When a nearest-neighbor C<sub>i</sub>–F<sub>i</sub> pair in Si (charge 0, spin 1/2, about Cs symmetry) is calculated with HSE06 hybrid DFT (remark: sensitive to the k-mesh), the total carbon spin population is 0.59 electrons, the total fluorine spin population is 0.00 electrons and the total silicon spin population is 0.41 electrons.

When Rh adatom on suspended graphene with a 5-7 tilt grain boundary (misorientation angle 21.8°) is calculated with RPBE on r2SCAN+rVV10 geometries (remark: the same calculation in r2SCAN+rVV10 missed its lab check), the E<sub>bind</sub> at the most favourable binding site, free-atom reference, positive when bound is 1.54 eV, the transition-state energy for penetration relative to the free atom is 3.35 eV, the energy relative to an adatom on the pristine sheet at its deepest site is -0.64 eV and the ΔE<sub>TS</sub> for passing through the sheet (ref. adatom on pristine sheet) is 4.25 eV.

When the aqueous reaction H2O2 + SiH3(GeH3) → H2O + SiH2(OH)(GeH3) (undissociated molecules at 1 mol/L in pure water, no explicit solvent) is calculated with DLPNO-CCSD(T)/CBS//B3LYP-D4 plus ωB97M-V/SMD solvation (remark: checked against only a few measurements), the free energy of reaction ΔG<sub>r</sub> (T = 25 °C) is -419.1 kJ/mol.

When the gas-phase reaction Co(thd)2 → Co(thd) + thd (thd: 2,2,6,6-tetramethyl-3,5-heptanedionato) is calculated with ωB97M(2)//PBE0-D3(BJ) (remark: not checked against measurements), the bond dissociation enthalpy at 298 K is 438.7 kJ/mol.